Within LDA on r2SCAN+rVV10 geometries, a freestanding ZrO2 membrane with (100) faces and 8 cation layers, derived from the tetragonal P42/nmc polymorph (indices based on a 3.6 × 3.6 × 5.2 Å unit cell, bare surfaces) (remark: not checked against measurements; the film left that phase as it relaxed, and what it became depends on the search) is found to have a surface excess energy per unit area relative to the parent crystal, averaged over both sides of 1.461 J/m², a relative energy with the bulk monoclinic (P21/c) phase set to zero of 481.2 meV per cation and an unsigned vacuum potential jump ΔV_vac between opposite faces of 0.00 eV.

Within r2SCAN+rVV10, a free-standing HfO2 slab (parent phase: polar orthorhombic Pca21, orientation: (111), cation layers: 8) (uncapped clean surfaces, c-axis polar) (remark: not checked against measurements; includes the effect of the field from its faces' net charge) is found to have a surface excess energy per unit area relative to the parent crystal, averaged over both sides of 1.881 J/m² and a relative energy with the bulk monoclinic (P21/c) phase set to zero of 374.4 meV per cation.